Computed values

With hybrid DFT (HSE06), we obtain for a (100) film of Hf4Fe (about 12 Å thick, with Sc for the outermost Hf) a D(E) averaged from about 0.2 eV below to about 0.2 eV above E_F of 0.809 states/eV per atom.

With HSE03, we obtain for a (10-10)-oriented surface of SrNiCu2Ga4 (R-3m, no. 166) (4.7-Å-thick slab) (remark: doubtful) a D(E) averaged from about 0.2 eV below to about 0.2 eV above E_F of 0.318 states/eV per atom.

Calculations on a nanosheet of MoReS3Se (P2/m, no. 10) (3-layer slab) with HSE06+D3(BJ) yield a D(E) averaged from about 0.2 eV below to about 0.2 eV above E_F of 0.393 states/eV per atom.

With WC, we obtain for a (11-20)-oriented surface of Y2InP (R-3m, no. 166) (7.7-Å-thick slab) a D(E) averaged from about 0.2 eV below to about 0.2 eV above E_F of 0.696 states/eV per atom.

With HSE12s, we obtain for Y2Ta2C3 (C2/m, no. 12) a D(E) averaged from about 0.2 eV below to about 0.2 eV above E_F of 0.345 states/eV per atom.

With DFT (r2SCAN), we obtain for a (11-20)-oriented surface of TiCoAl2 (R3m, no. 160) (8.5-Å-thick slab) a D(E) averaged from about 0.2 eV below to about 0.2 eV above E_F of 0.754 states/eV per atom.

With DFT-PBEsol, we obtain for a (10-10) slab of ScPd2Sn (~12 Å thick, indexed on the ordered crystal's axes, outermost Pd replaced by Ag) a D(E) averaged from about 0.2 eV below to about 0.2 eV above E_F of 0.603 states/eV per atom.

Calculations on a (10-11)-oriented surface of HfCu2 (P6/mmm, no. 191) (15.6-Å-thick slab) with optB86b-vdW yield a D(E) averaged from about 0.2 eV below to about 0.2 eV above E_F of 0.607 states/eV per atom.

Calculations on HfTiPd4Al2 (P-6m2, no. 187) with DFT (r2SCAN) yield a D(E) averaged from about 0.2 eV below to about 0.2 eV above E_F of 0.608 states/eV per atom.

Calculations on a (10-10)-oriented surface of InTeS2 (R-3m, no. 166) (5.4-Å-thick slab) with hybrid DFT (HSE06) (remark: doubtful) yield a D(E) averaged from about 0.2 eV below to about 0.2 eV above E_F of 0.321 states/eV per atom.

With r2SCAN+D4+SOC, we obtain for the (11-20) surface of Ba3Au (R-3m) (13.8 Å film) a D(E) averaged from about 0.2 eV below to about 0.2 eV above E_F of 1.242 states/eV per atom.

With DFT (r2SCAN), we obtain for Mg5Zr4 (I4/mmm, no. 139) a D(E) averaged from about 0.2 eV below to about 0.2 eV above E_F of 0.608 states/eV per atom.

Calculations on a (100) film of Zn2InAl2 (about 10 Å thick (on the ordered crystal's own axes), with Tl for the outermost In) with AM05 yield a D(E) averaged from about 0.2 eV below to about 0.2 eV above E_F of 0.414 states/eV per atom.

With DFT-PBEsol, we obtain for a (001)-oriented surface of pyrite-type lithium superoxide (12.0-Å-thick slab) a D(E) averaged from about 0.2 eV below to about 0.2 eV above E_F of 0.334 states/eV per atom.

Calculations on a (001)-oriented surface of Pd2AuCu2 (C2/m, no. 12) (12.9-Å-thick slab) with WC (remark: doubtful) yield a D(E) averaged from about 0.2 eV below to about 0.2 eV above E_F of 0.334 states/eV per atom.

With DFT (LDA), we obtain for Sc3RhNi2 (P4/mmm, no. 123) a D(E) averaged from about 0.2 eV below to about 0.2 eV above E_F of 0.541 states/eV per atom.

With DFT-PBEsol, we obtain for the (010) surface of Pd2Sn (Pnma) (6.5 Å film) (remark: doubtful) a D(E) averaged from about 0.2 eV below to about 0.2 eV above E_F of 0.593 states/eV per atom.

With DFT-PBEsol, we obtain for a (10-11) slab of Ta6Mo (~8 Å thick ({653} of the parent cubic lattice), outermost Ta replaced by V) a D(E) averaged from about 0.2 eV below to about 0.2 eV above E_F of 1.163 states/eV per atom, a spin polarization near the Fermi level of -3.49 % and a largest local magnetic moment (spin contribution) of 1.089 Bohr magnetons.

With rVV10, we obtain for Ta2Pd (P4/nmm, no. 129) a D(E) averaged from about 0.2 eV below to about 0.2 eV above E_F of 0.856 states/eV per atom, a VRH shear modulus G of 69.36 GPa, a VRH-averaged elastic modulus E of 186.0 GPa, a C11 of 255.5 GPa, a C12 of 177.0 GPa and a C13 of 160.6 GPa.

With DFT (r2SCAN), we obtain for the (11-20) surface of YScAu2Ge2 (P3m1) (6.5 Å film) a D(E) averaged from about 0.2 eV below to about 0.2 eV above E_F of 0.345 states/eV per atom.

With DFT (r2SCAN), we obtain for Ni2AuAgSn4 (C2/m, no. 12) a D(E) averaged from about 0.2 eV below to about 0.2 eV above E_F of 0.423 states/eV per atom.

With DFT-PBEsol, we obtain for a (100)-oriented surface of Pd2In (Pnma, no. 62) (5.6-Å-thick slab) (remark: doubtful) a D(E) averaged from about 0.2 eV below to about 0.2 eV above E_F of 0.576 states/eV per atom.

With HISS, we obtain for the (101) surface of Nb4GaSb2 (I4/mcm) (6.7 Å film) a D(E) averaged from about 0.2 eV below to about 0.2 eV above E_F of 0.547 states/eV per atom.

Calculations on a (001)-oriented surface of Zr2MoGe6 (C222, no. 21) (13.7-Å-thick slab) with DFT-PBEsol (remark: doubtful) yield a D(E) averaged from about 0.2 eV below to about 0.2 eV above E_F of 0.466 states/eV per atom.